Computed values

An In atom (bonded to 5 O; 3.43 Å from the defect) at an O vacancy holding one H (charge -1; as H on metal; the missing O was bonded to 2 In and 1 Zn; nearest metals In at 1.6 Å, In at 1.8 Å, Zn at 2.2 Å, Zn at 2.6 Å and In at 3.4 Å) in amorphous InGaZnO4 of low density (5.24 g/cm³) was studied in r2SCAN meta-GGA (remark: such values missed their lab check, which had only other elements; a learned potential made the glass; metals trap two of the electrons, and in HSE06 such forms are almost never as stable as charge +1), where its quadrupole coupling constant C_Q of ¹¹⁵In equals 105 MHz and its EFG asymmetry parameter η equals 0.08.